In4AlGaN4Sb2 in P1 | TASK | calculated E_gap: 0.0 eV
LiTlGeF6 in P312, trigonal | PET-OMat-S (machine-learned potential) (remark: without LO-TO splitting) | ω_max(Γ): 559 cm-1
In2AlP2Sb in P-3m1, trigonal | PET-MAD-S 1.6 (machine-learned potential) | incompressibility: 71 GPa
CaYAgGa in F-43m, cubic | LDA | D(E) averaged from about 0.2 eV below to about 0.2 eV above E_F: 0.592 states/eV per atom | avg. Fermi velocity v_F: 4.900 10⁵ m/s
ordered Zr2Sn0.5Ge0.5 in Imma, orthorhombic | PET-OMat-S (machine-learned potential) | average volume per atom: 22 Å³/atom
PtAg3 in Pm-3m, cubic, +2% strain applied along the [001] axis | vdW-DF2 | D(E) averaged from about 0.2 eV below to about 0.2 eV above E_F: 0.286 states/eV per atom | avg. Fermi velocity v_F: 9.822 10⁵ m/s | total energy per atom referenced to zero strain: 1.322 meV per atom | uniaxial stress (+ tensile, − compressive): 0.988 GPa
NaNiTiS4 in Cm, monoclinic, 2.5 GPa | r2SCAN | wavenumber of the lowest-lying optical phonon at the Brillouin zone centre (negative if imaginary): 51.37 cm-1
In3P2Sb in P-4m2 | HSE06 | calculated E_gap: 0.5 eV
ScAgNiSn in F-43m, cubic | r2SCAN | D(E) averaged from about 0.2 eV below to about 0.2 eV above E_F: 0.387 states/eV per atom | avg. Fermi velocity v_F: 4.581 10⁵ m/s | polarization-averaged intraband plasma energy: 3.659 eV | ρ_0λ averaged over transport directions: 18.04 10⁻¹⁶ Ω m²
CdZnGe2As4 in I-4, tetragonal | r²SCANh | calculated E_gap: 0.8 eV
CsLaS2 in P63/mmc, hexagonal | SevenNet-l3i5 (machine-learned potential) | stiffness matrix element C44: 14.60 GPa | Poisson's ratio (Hill): 0.275 | longitudinal sound velocity v_l (polycrystalline): 3.691 km/s | speed of sound (shear waves, polycrystal): 2.057 km/s | Debye temperature from elastic constants: 212.2 K
ordered W0.25Mo0.75Ru in P-6m2, hexagonal | HSE06 | calculated E_gap: 0.0 eV
Zn2PN3 in Cmc21, orthorhombic, (010) biaxial strain, ε = -1% | r2SCAN | total energy per atom referenced to zero strain: 2.444 meV per atom | mean biaxial stress (tension positive): -3.777 GPa
W2Nb2S4Te3Se in Pm, monoclinic | LDA (remark: doubtful: it includes the strain energy of another functional's geometry) | mixing energy relative to WNbS2Se2 and WNbS2Te2 in the R3m structure: -0.290 meV per atom
AgHg2GaTe4 in I-42m, tetragonal, (001) biaxial strain, ε = -2.4% | r2SCAN (remark: doubtful: the gap is so narrow that the bands may be crossed or inverted) | calculated minimum vertical band gap: 0.107 eV
Co5IrNi3 in P31m | r²SCAN+rVV10 | magnetization M: 1.3 Bohr magnetons per atom